Within r²SCAN, the W(Nb) defect in Ta₂NbSi₂ (P4/mbm) (1-in-6 replacement) is found to have a DOS within ~0.4 eV of EF of 0.513 states/eV per atom.

A neutral Sn-on-Cr antisite in CrSnO2 (P63/mmc) (32-atom cell) was studied in LDA, where its DOS within ~0.4 eV of EF equals 0.151 states/eV per atom, its spin polarization P close to the Fermi level equals 17.20 %, its net spin magnetization integrated over the cell equals 20.74 μ_B and its max. atomic spin moment ms equals 3.052 μ_B.

Within r²SCAN, a neutral Zn-on-Au antisite (4-fold site) in Ba2Au3Zn4Sn (C222) (30-atom cell) is found to have a DOS within ~0.4 eV of EF of 0.461 states/eV per atom.

A neutral Ni-on-Si antisite (site 7 of 8) in Ti6PtNiSi8 (Pm) (32-atom cell) was studied in LDA, where its DOS within ~0.4 eV of EF equals 0.628 states/eV per atom.

Pt substituting for Ti (8-fold site) in Ti5Ge3 (P63/mcm) (1 in 20) was studied in HSE06, where its DOS within ~0.4 eV of EF equals 0.453 states/eV per atom.

The Si(Al) defect in Ta₂AlC MAX phase (1-in-8 replacement) was studied in HSE06, where its DOS within ~0.4 eV of EF equals 0.277 states/eV per atom.

Within HSE06, the Vac(La)× defect (17-fold site) in Mg₄La₂RhAg (Amm2) (32 atoms/cell) is found to have a DOS within ~0.4 eV of EF of 0.537 states/eV per atom.

Within PBEsol, the Zn(In) defect in InAl₂C (P6₃/mmc) (1-in-8 replacement) is found to have a DOS within ~0.4 eV of EF of 0.194 states/eV per atom.